[rev-vdW-DF2] amorphous InGaZnO4 surface with 6.9 OH groups per nm², band of the bend of OH bonded to Ga (the higher in wavenumber of 2 such; one mode per cell) at the reacting site before the step O-HfCl3* + H2O → O-HfCl2(OH)* + HCl (earlier: HfCl4 binds at O-H and loses Cl as HCl), simulation cell of 1.2 nm² (remark: not checked against measurements; one small patch, and a learned potential made the glass; other bonds also changed, which the equation doesn't show): integrated IR absorption intensity per cell, polarised along the surface normal = 13 km/mol
[r²SCAN molecular dynamics] initially bare Mo(110), then modified (added Br: 7.2 per nm²), recoil ejection of MoBr from the surface, kick along the outward normal to the group MoBr as a whole with ligands that it shared with its neighbours, which has 10 Mo-Mo, 1 Mo-Br and 2 Br-Mo bonds to the surface and whose Mo lies 2.07 Å below the highest atom, 0.84 nm² cell at 0 K, one trajectory after a recoil of 11.04 eV: change in potential energy ΔU at t = 15.76 fs = 1.16 eV, change in potential energy ΔU at t = 32.77 fs = 3.22 eV, change in potential energy ΔU at t = 51.35 fs = 3.95 eV, change in potential energy ΔU at t = 71.94 fs = 4.68 eV, change in potential energy ΔU at t = 99 fs = 5.92 eV, change in potential energy ΔU at t = 128.31 fs = 6.90 eV
[r²SCAN+rVV10] surface-fluorinated β-Ga2O3(010), 11.6 F nm⁻², ligand transfer F* + Zn(CH3)2 → CH3* + ZnF(CH3), which hands CH3 to a top Ga atom (originally bonded to 3 F and 2 O), cell area 1.37 nm² (remark: this method missed its lab check on barriers; no saddle was found; the product has a lower form; the surface is metastable, as it has a lower form): overall activation barrier including product desorption (maximum energy increase from any state to a subsequent one) = 2.41 eV
[RPBE] grain-boundary diffusion of W along the Σ11 (113)[1-10] symmetric tilt boundary of fcc Rh (remark: the same calculation in r2SCAN missed its lab check): Arrhenius activation energy for diffusion along [1-10], including any point-defect formation term = 2.47 eV, Arrhenius activation energy for diffusion along [33-2], including any point-defect formation term = 3.38 eV, change in diffusion activation energy from bulk to boundary (direction of lowest activation energy) = -1.44 eV, lowest grain-boundary diffusion activation energy relative to bulk, including the segregation energy = -1.44 eV
[r²SCAN+rVV10+SOC] CO_S in free-standing monolayer 1T-SnS2 (remark: such values missed their lab check): (+/0) level relative to the valence band maximum = 0.93 eV, (+/0) level's depth below the conduction band minimum = 1.02 eV, position of the +1/0 defect transition level relative to E_vac = -6.18 eV, (0/-) level relative to the valence band maximum = 2.11 eV, (0/-) level's depth below the conduction band minimum = -0.15 eV, position of the 0/-1 defect transition level relative to E_vac = -5.00 eV
[r²SCAN+rVV10] a single Bi adatom on Hf(0001) (remark: this method missed its lab check on barriers; the slab's magnetism may be an artefact): Ed (hopping, easiest direction) = 0.121 eV
[r²SCAN] HfZrO4 (space group Pc), substitutional La impurity at the Zr site, spin magnetic moments of 1 and 0 μB in charge states 0 and -1, respectively (remark: the same atoms are lower as another defect; the host also self-traps holes; from an extrapolated curve; such barriers missed their lab check, and real ones can be far lower): ΔEb for hole capture, q = -1 (classical, from potential energy curves along the configuration coordinate) = 0.12 eV, ΔEb for h⁺ capture (Marcus), initial charge state -1 = 0.17 eV
[HSE06] near-interface Ga dangling bond (3 × N back bonds) with NH2 added, SiO2 on polar GaN faces, interface 1 (SiO2 on Ga-polar GaN(0001)), 0.6 Å into the GaN (remark: one site in one model; a metastable level; a lower structure may be missing; the passivant also bonds to other atoms; its depth differs with its charge; this method missed its lab check): +2/+1 trap level above the GaN valence band edge = 1.12 eV, +1/0 trap level above the GaN valence band edge = 0.21 eV
[r²SCAN] W (space group Im-3m), ordered alloy with copper at a site fraction x = 1/16 on the tungsten sublattice, W15Cu cell in Pm-3m, no net charge (remark: good to about 1 Å³): misfit volume per Cu solute atom with respect to the pure host = -2.9 Å³
[r²SCAN+rVV10] 1T-PtSe2 (monolayer, free-standing), defect: Sn adatom (remark: depends on the cell's size; not checked against measurements): E_form of the neutral defect relative to bulk α-Sn = 1.30 eV
[r²SCAN + T-matrix and Boltzmann transport] 4H-SiC (space group P63mc), interstitial Ni, 4H polytype, charge +1, 1 unpaired electron, no free-carrier scattering, 1e20 defects/cm³, averaged over directions (remark: this method missed its lab check on dopants that give free carriers; the defect's scattering is probably a little low; leaves out scattering by the defect's spin or reorientation; rough, as its electronic state depends on the k-points): κph at T = 200 K = 250 W m⁻¹ K⁻¹, κph at T = 400 K = 121 W m⁻¹ K⁻¹, κph at T = 600 K = 85.5 W m⁻¹ K⁻¹
[optB86b-vdW on r²SCAN geometries] IrSi (space group Pnma), Ni on Si's site, rich limits set by the pure elements or spontaneous vacancies, ignoring other compounds (remark: not checked against measurements): solution energy of Ni under Ir-rich conditions, relative to bulk Ni = 1.37 eV, solution energy of Ni under Si-rich conditions, relative to bulk Ni = 2.66 eV